formula	space group	system	theory	result
orthorhombic Al4Tb(011) surface	Imma	half a plane of Al termination above Tb	r2SCAN	surface relaxation Δz of the outer Al atoms (relative to the slab center, outward positive) -0.67 Å
orthorhombic Ga2PtBa(100) surface	Cmcm	Ga2PtBa termination above Ga2PtBa	r2SCAN	surface relaxation Δz of the outer Ba atoms (relative to the slab center, outward positive) -0.06 Å; surface relaxation Δz of the outer Pt atoms (relative to the slab center, outward positive) -0.17 Å; surface relaxation Δz of the outer Ga atoms (relative to the slab center, outward positive) 0.04 Å
monoclinic RhMg5(100) surface	C2/m	Mg termination above Mg and MgRh	r2SCAN	surface relaxation Δz of the outer Mg atoms (relative to the slab center, outward positive) -0.16 Å
CaHg2	P6/mmm	(10-10) surface, ending in Hg over Ca	r2SCAN	surface relaxation Δz of the outer Hg atoms (relative to the slab center, outward positive) 0.16 Å
monoclinic V4Mg2O9(10-1) surface	C2/c	2 O termination above O	r2SCAN	surface relaxation Δz of the outer O atoms (relative to the slab center, outward positive) -0.03 Å
tetragonal tin(IV) fluoride(112) surface	I41/amd	F termination above F and Sn	r2SCAN	surface relaxation Δz of the outer F atoms (relative to the slab center, outward positive) -0.04 Å
tetragonal YB2C2(101) surface	P4/mbm	half a plane of Y termination above BC	r2SCAN	surface relaxation Δz of the outer Y atoms (relative to the slab center, outward positive) -0.19 Å
triclinic CrCu2Ba2F12(1-10) surface	P-1	F termination above F, F and Cu	r2SCAN	surface relaxation Δz of the outer F atoms (relative to the slab center, outward positive) -0.32 Å